RuGe [Pm-3m], Pd substituting for Ru, 1 in 16 / r2SCAN (remark: doubtful) / energy of substitution 0.4 eV
diaspore (HAlO2) [Pnma], (010) surface, 4.3 Å film / PBEsol / film thickness measured between the outermost atomic centers 5.035 Å / minimum nearest-neighbour distance 0.994 Å
ScTaB4 [Pmmm, orthorhombic], Zr_Sc, site fraction 1/4 / PBEsol / energy of substitution 0.1 eV
GeSi2N4 [P21/m], (010) surface, 7.4 Å film / HSE06@PBE / electron affinity χ 4.4 eV
NaLiTaNbS6 [R3, rhombohedral] / PBE (remark: doubtful: the cell is unstable against strain in DFT) / second-order elastic constant C11 80.29 GPa / second-order elastic constant C12 37.97 GPa / second-order elastic constant C13 29.31 GPa / second-order elastic constant C33 69.17 GPa / second-order elastic constant C44 0.15 GPa
FeB-type TiSi (001) [Pnma, orthorhombic], 4.9-Å-thick slab / PBEsol / WF 4.5 eV
Pb3Se2Te (001) [Immm, orthorhombic], 13.2-Å-thick slab / LAK / computed Eg^dir 1.357 eV
ordered Mg0.25Zn0.75O [Pm-3m, cubic] / RPBE / maximum zone-centre vibrational frequency of the computational cell 466.6 1/cm / energy of mixing ΔE_mix (reference states: MgO and ZnO, both in space group Fm-3m) -9.605 meV atom⁻¹
ordered Si0.5Ge0.5 [P63mc, hexagonal] / HSE06@PBE / computed Eg^dir 0.978 eV
corundum-type In2O3 / PBE (remark: doubtful: it includes the strain energy of another functional's geometry) / enthalpy of formation -1.5 eV per atom [measured: formation enthalpy = -925.92 kJ/mol (α, 298 K)]
Hf3C2N [I4/mmm], W substituting for Hf (next to 2 C and 4 N), 1 in 15 / PBE (remark: doubtful: it includes the strain energy of another functional's geometry) / energy of substitution 3.3 eV
ScInAl2O6 [R3] / PBEsol / isotropic aggregate VS 4.441 km s⁻¹ / θD^el 683.1 K
TaNb5P6 [Imm2], (010) surface, 5.0 Å film / r2SCAN / D(E) averaged from about 0.2 eV below to about 0.2 eV above EF 0.837 states/eV per atom
SnGeSSe [Pm, monoclinic] / HSE06@PBE / computed max. energy gap near EF 0.998 eV / computed HOMO-LUMO gap 0.998 eV
La2YLuO6 [P3m1, trigonal], neutral Va_O (next to 3 La and 1 Y), 30-atom supercell, elemental reference states / PBE / formation energy 6.5 eV
ordered AlAs0.125P0.875 [P3m1, trigonal] / RPBE / computed bandgap 1.9 eV
YSc4InN6 [C2/m, monoclinic], Zr_Sc (site 2 of 2), site fraction 1/12 / PBEsol / unit-cell parameter a 5.585 Å / b 9.762 Å / unit-cell parameter c 5.590 Å / mean dopant–neighbour distance over the 6 closest atoms 2.246 Å / lattice volume change on a per-atom basis 0.197 %
ordered Sn0.5Ge0.5F2 [C2221, orthorhombic] / PET-MAD-S 1.6 (machine-learned potential) / cell volume per atom 17 Å^3/atom
CdSe, slab cut parallel to the (110) plane, ca. 9 Å thick, outermost selenium exchanged for tellurium / HSE06@PBE / VBM depth below vacuum 5.7 eV
Pt3Se2Te4 [Cm, monoclinic], Bi_Te (site 1 of 4), dopant: Bi, 4.17% / PBE / unit-cell parameter a 12.71 Å / b 4.003 Å / unit-cell parameter c 8.790 Å / mean dopant–neighbour distance over the 3 closest atoms 2.784 Å / lattice volume change on a per-atom basis 0.102 %
MgScB4 [Immm] / PBE / enthalpy of formation -0.5 eV per atom
HfTaB2 (110) [P4/mmm, tetragonal], 9.3-Å-thick slab / r2SCAN+rVV10 / D(E) averaged from about 0.2 eV below to about 0.2 eV above EF 0.543 states/eV per atom
diamond cubic Si [Fd-3m], (111) surface, 9.4 Å film, hydrogen-capped / r2SCAN / electron affinity χ 3.6 eV
Ta3Si2Ge4 [C2, monoclinic] / r2SCAN / computed bandgap 0.0 eV